First-principles data

* orthorhombic MnTi6SnO16 (space group No. 35): r2SCAN+U formation energy from the elements -2.93 eV/atom
* monoclinic La2Ta2O7Br2 (space group No. 12): r2SCAN mean surface energy of the equilibrium morphology 0.37 J/m^2, largest {hkl} Wulff area fraction 41 %, flatness of the equilibrium crystal habit 1.08, crystal elongation from the Wulff construction 1.93, formation energy of a 5 nm nanoparticle -3.076 eV/atom
* orthorhombic Zr3GeO (space group No. 63): r2SCAN shear modulus μ 83 GPa, E-modulus 212 GPa
* monoclinic K3BiO (space group No. 12): r2SCAN+rVV10 crystal density 3.27 g/cc, energy relative to competing phases 24 meV per atom, atomization energy per atom 2.61 eV/atom